Crystal  System  Method  Remark  Lower end of the band's harmonic frequency range [1/cm]  Highest harmonic frequency in the band [1/cm]
α-cristobalite SiO2(101) with 4.9 single silanols per nm²  band of the Si-O stretch of OH bonded to Si (mixed with the motion of the slab's own bonds; bend of OH bonded to Si; the higher in wavenumber of 2 such; 2 modes per cell) at the reacting site after the step O-H* + SiMe3(OEt) → O-SiMe2(OEt)* + CH4, 1.6 nm² cell  r²SCAN+rVV10  such values missed their lab check in r2SCAN+rVV10; the product may have lower forms  975  991
Si(110) surface with all other sites capped by H  band of the bend of SiH bonded to three Si (8 modes per cell) beside the reacting site before the step BCl3(g) → BCl2* + Cl* (at two bonded surface atoms (bare Si and bare Si)), 1.3 nm² cell  r²SCAN+rVV10  -  602  652
bare molybdenum (110) substrate  band of the W-F stretch of F bonded to Mo and W (2 modes per cell) at the reacting site before the step WF5* → WF4* + F* (earlier: WF6 dissociates at its bond to F), 1.1 nm² cell  r²SCAN+rVV10  such values missed their lab check in r2SCAN+rVV10  499  517